Formula, Case, Theory, Remark, Initial-state O 1s binding-energy shift (relative to its element's mean in the defect-free film) [eV], Initial-state O 1s binding-energy shift (relative to the same atom without the defect) [eV]
glassy InGaZnO4, "O atom (bonded to 3 In and 1 Ga; 3.07 Å from the defect) at an O vacancy (charge 0; the missing O was bonded to 1 In, 2 Ga and 1 Zn; nearest metals Ga at 1.5 Å, Ga at 1.7 Å, Zn at 2.2 Å, In at 2.4 Å and Ga at 3.5 Å)", r2SCAN, not checked against measurements; a learned potential made the glass; with the core hole its sign may differ, 0.26, -0.08